Computed values

crystal & space group & system & theory & remark & result \\
\hline
(0001) surface of β-Si$_3$N$_4$ bearing 6.0 NH$_2$ and 6.0 NH per square nanometer & - & band of the C-C stretch of CH3 bonded to C (mixed with the skeletal bend at C bonded to three C and Hf; one mode per cell) at the reacting site after the step N-H* + Hf(MeCp)2Me(OMe) → N-Hf(MeCp)2(OMe)* + CH4, slab model with a cell area of 1.5 nm² & rev-vdW-DF2 & such values missed their lab check in r2SCAN+rVV10; the product may have lower forms & harmonic wavenumber 626 cm-1 \\
hydrogen-covered silicon (111) & - & band of the bend of GeH bonded to three Si (4 modes per cell) at the reacting site before the step H* + H* → H2(g) (at two neighbouring top atoms (Ge-H and Ge-H)), slab model with a cell area of 1.2 nm² & r²SCAN+rVV10 & - & harmonic wavenumber (intensity-weighted mean) 572 cm-1; harmonic wavenumber with D in place of H 409 cm-1 \\
adsorbate-free Ru(0001) & - & band of the rock of CH3 bonded to three Ru (2 modes per cell) at the reacting site after the step NMe2* → NMe* + CH3* (earlier: NMe2 is adsorbed alone), slab model with a cell area of 1.0 nm² & r²SCAN+rVV10 & such values missed their lab check in r2SCAN+rVV10; the product may have lower forms & harmonic wavenumber (intensity-weighted mean) 467 cm-1; harmonic wavenumber with D in place of H 350 cm-1 \\
HfO$_2$ & Pca2$_1$ & Zr at the Hf position neighboring C at the O position, charge +1, at a 4-fold site of O, C1 symmetry, local vibrational mode: the only one, mainly a stretch of O-C & PBEsol at r²SCAN's lattice & its lab check passed, but had no case like this & harmonic wavenumber 961 cm-1 \\
hydroxylated (101) face of α-cristobalite SiO$_2$ with 4.9 OH nm⁻² present as single silanols & - & band of the torsion of OH bonded to Si (one mode per cell) at the reacting site before the step Hf-O-H* + SiCl4 → Hf-O-SiCl3* + HCl (earlier: HfCl4 binds at O-H and loses Cl as HCl, then H2O replaces the grafted group's Cl with OH, releasing HCl (three times)), slab model with a cell area of 1.6 nm² & rev-vdW-DF2 & such values missed their lab check in r2SCAN+rVV10 & harmonic wavenumber 798 cm-1 \\
theta-Al2O3 & C2/m & Hf on Al's site next to interstitial H, charge -1, Cs symmetry, local vibrational mode: the 3rd highest of 3 & r2SCAN & - & harmonic wavenumber 1303 cm-1; harmonic wavenumber (100-site cell, one k-point) 1321 cm-1 \\
adsorbate-free Ir(111) & - & band of the bend of CH bonded to two C, Ir and Pt (mixed with the C-C stretch of CH bonded to two C, Ir and Pt; C-C stretch of C bonded to three C and Pt; the highest in wavenumber of 5 such; one mode per cell) at the reacting site after the step Pt(MeCp)Me3 → C9H15Pt* + H* (Pt(MeCp)Me3 dissociates at a C-H bond of the ring's methyl), slab model with a cell area of 1.0 nm² & PBEsol & such values missed their lab check in r2SCAN+rVV10; the product may have lower forms & harmonic wavenumber 1272 cm-1 \\
adsorbate-free Rh(111) & - & band of the in-plane vibration of H bonded to three Rh (the higher in wavenumber of 2 such; one mode per cell) at the reacting site before the step F* + H* → HF (earlier: HF dissociates at a bond to H), slab model with a cell area of 1.0 nm² & rev-vdW-DF2 & such values missed their lab check in r2SCAN+rVV10 & harmonic wavenumber 761 cm-1 \\
A-La$_2$O$_3$ & - & O vacancy neighboring Al at the La position, charge +1, at a 6-fold site of O, C1 but nearly Cs symmetry, local vibrational mode: the 3rd highest of 4, mostly of atoms other than the defect's Al & RPBE at r²SCAN's lattice & its lab check passed, but had no case like this & harmonic wavenumber 637 cm-1 \\
adsorbate-free Mo(110) & - & gain peak (mostly the antisymmetric C-H stretch of CH3 bonded to C; the lower in wavenumber of 2 such) in the infrared difference spectrum (after less before, reacting groups only, field normal to the surface, 20 cm-1 line width) of the step Ru(dmbd)(CO)3 → Ru(dmbd)(CO)2* + CO* (dmbd = 2,3-dimethylbutadiene), slab model with a cell area of 1.1 nm² & r²SCAN+rVV10 & such values missed their lab check in r2SCAN+rVV10; the product may have lower forms & harmonic wavenumber 3050 cm-1 \\
wurtzite GaN & - & B at the Ga position neighboring B at the Ga position, charge +1, C1 symmetry, local vibrational mode: the 6th highest of 13 found about its light atoms & r2SCAN & further local modes may be missing; may lie within the host's longitudinal optical band & harmonic wavenumber 750 cm-1; harmonic wavenumber (¹⁰B in place of ¹¹B at both of the defect's B) 770 cm-1 \\
amorphous InGaZnO4 with 6.9 OH per nm² & - & band of the O-H stretch of OH bonded to Ga (one mode per cell) at the reacting site before the step O-GaMe2* + H2O → O-GaMe(OH)* + CH4 (earlier: GaMe3 binds at O-H and loses Me as CH4), 1.2 nm² cell & r²SCAN+rVV10 & such values missed their lab check in r2SCAN+rVV10; one small patch, and a learned potential made the glass & harmonic wavenumber 3814 cm-1; anharmonic wavenumber (Morse estimate) 3628 cm-1; harmonic wavenumber with D in place of H 2776 cm-1 \\